Calculated properties

Task: estimate the optB88-vdW result for orthorhombic SnO (space group Cmce, orthorhombic).
Answer: electron effective mass 0.31 m_e

Task: estimate the PBE result for NdNi3Ga2 (space group P-62m).
Answer: atomic volume 15.7 Å^3/atom

Q: What does HSE06 give for cubic ordered Sr0.5Ca0.5Hf0.5Zr0.5O3 (space group F-43m, cubic)?
A: The computed band-gap energy is 5.07 eV.

Task: estimate the PBEsol result for monoclinic BaZrFe4P4 (space group C2/m, monoclinic) ((100)-plane biaxial strain: +1.6%).
Answer: computed band-gap energy 0.00 eV

Task: estimate the CHGNet 0.3.0 (machine-learned potential) result for monoclinic ordered Si2.5Ge0.5N4 (space group Cc, monoclinic) ((001)-plane biaxial strain: +1%).
Answer: strain-induced change in total energy 2.158 meV per atom and avg. in-plane stress (+ = tension) 3.111 GPa

Task: estimate the PBE result for tetragonal CsKAgSbCl6 (space group P4/nmm, tetragonal) (remark: doubtful: it includes the strain energy of another functional's geometry).
Answer: formation enthalpy -1.37 eV/atom

Task: estimate the AM05 result for rhombohedral YSc4In2N7 (space group R3m, rhombohedral).
Answer: reciprocal of the direction-averaged inverse hole effective mass 0.402 m_e

Q: What does PBE give for orthorhombic Ce2ZrO6 (space group Immm, orthorhombic) ((100)-plane biaxial strain: +1.5%)?
A: The lattice parameter a is 3.746 Å, the b lattice parameter is 5.430 Å, the lattice constant c is 11.47 Å, the crystal density is 6.652 g/cm³, the mean NN distance is 2.279 Å and the min. Ce–1NN distance is 2.339 Å.

Q: What does rSCAN give for a free-standing 2D crystal of ordered Sn0.25Ge0.75Se (strained +1.6% along both in-plane axes) (remark: doubtful: it relaxed to a cell whose proportions differ from the given one's by over 8%)?
A: The electron affinity χ is 3.32 eV.

Q: What does PBE give for a free-standing 2D crystal of PbSe (remark: without LO-TO splitting)?
A: The top zone-centre optical mode is 167 1/cm.

Task: estimate the PBEsol result for trigonal ordered CdS0.75Se0.25 (space group P3m1, trigonal).
Answer: compression modulus 59 GPa

Q: What does LAK give for cubic Cu (space group Fm-3m, cubic) (at p = 3 GPa)?
A: The density of states within about 0.2 eV of the Fermi energy is 0.287 states/eV per atom and the average band velocity magnitude at E_F is 11.50 10⁵ m/s.

Task: estimate the PBE result for cubic NiGe (space group Pm-3m, cubic).
Answer: crystal density 8.291 g/cm³, mean NN distance 2.575 Å, lattice parameter a 2.974 Å and mean Ge-site bond distance (CN = 8) 2.575 Å

Task: estimate the LDA result for tetragonal GeBiSbSe4 (space group I-4m2, tetragonal) (at p = 4.5 GPa).
Answer: atomic volume 24.2 Å^3/atom

Task: estimate the PBE result for monoclinic Au7Cu3 (space group C2, monoclinic) ((100)-plane biaxial strain: -1.5%).
Answer: lattice parameter a 10.09 Å, b lattice parameter 4.920 Å, lattice constant c 7.131 Å, crystal density 15.72 g/cm³, mean NN distance 2.708 Å and min. Cu–1NN distance 2.661 Å

Task: estimate the PBEsol result for fcc Ir (space group Fm-3m).
Answer: compression modulus 391 GPa
In the lab, Ir (Fm-3m) shows a bulk modulus of 362 GPa.